First-principles data

* Pb3CdBa (No. 107): r²SCAN share of sunlight that a flat surface absorbs 40 %, plasmonic quality −ε1/ε2 at 532 nm 0.17, reflectance at 532 nm 60 %, transmittance of daylight through a film 10 nm thick 17 %, contrast of the reflectance between polarisations at 532 nm 0 points
* GaMgCa (No. 62): r²SCAN share of sunlight that a flat surface absorbs 38 %, plasmonic quality −ε1/ε2 at 350 nm 0.81, reflectance at 350 nm 59 %, transmittance of daylight through a film 10 nm thick 26 %, contrast of the reflectance between polarisations at 350 nm 14 points, ratio of the second-greatest to the greatest of the three principal plasma energies 0.81
* Zn2Ba2I (No. 166): r2SCAN+rVV10 share of sunlight that a flat surface absorbs 54 %, plasmonic quality −ε1/ε2 at 633 nm 0.24, reflectance at 633 nm 45 %
* Sr2CaGa6 (P6/mmm): r²SCAN share of sunlight that a flat surface absorbs 52 %, plasmonic quality −ε1/ε2 at 555 nm 0.25, reflectance at 555 nm 49 %, transmittance of daylight through a film 10 nm thick 39 %, contrast of the reflectance between polarisations at 555 nm 21 points, ratio of the second-greatest to the greatest of the three principal plasma energies 1
* Tl3K (No. 194): r²SCAN share of sunlight that a flat surface absorbs 37 %, plasmonic quality −ε1/ε2 at 800 nm 0.14, reflectance at 800 nm 58 %, transmittance of daylight through a film 10 nm thick 31 %, contrast of the reflectance between polarisations at 800 nm 19 points, ratio of the second-greatest to the greatest of the three principal plasma energies 0.39
* RhZr6Te2 (No. 189): r²SCAN share of sunlight that a flat surface absorbs 42 %, plasmonic quality −ε1/ε2 at 633 nm 0.00, reflectance at 633 nm 55 %, transmittance of daylight through a film 10 nm thick 21 %
* B2 GaNi: r²SCAN share of sunlight that a flat surface absorbs 39 %, plasmonic quality −ε1/ε2 at 555 nm 0.00, reflectance at 555 nm 44 %, transmittance of daylight through a film 10 nm thick 34 %, contrast of the reflectance between polarisations at 555 nm 0 points, ratio of the second-greatest to the greatest of the three principal plasma energies 1
* 211 MAX phase AlNb2C: r²SCAN share of sunlight that a flat surface absorbs 48 %, plasmonic quality −ε1/ε2 at 633 nm 0.00, reflectance at 633 nm 49 %, transmittance of daylight through a film 10 nm thick 31 %, contrast of the reflectance between polarisations at 633 nm 3 points, ratio of the second-greatest to the greatest of the three principal plasma energies 1